DFT results

| formula | case | functional | remark | binding energy offset of the hafnium 4f7/2 photoemission peak from the substrate's own peak [eV] |
|---|---|---|---|---|
| fluorinated monoclinic HfO2(001), with 7.6 bridging F per nm² | surface Hf atom (bonded to 5 O and 2 F, and to O of the adsorbate; 1.4 Å below the adsorbate-free surface's top heavy atom) beside reacted hexafluoroacetylacetone (enol) (split into C5HF6O2 (on Hf) and H (on O)), coverage 0.95 per nm² | PBEsol ΔSCF on r²SCAN+rVV10 geometries | its lab check passed, but had no case like this; one of several forms of this termination; the surface is metastable, as it has a lower form; other products may be lower; less sure for a transition metal in a compound | 0.73 |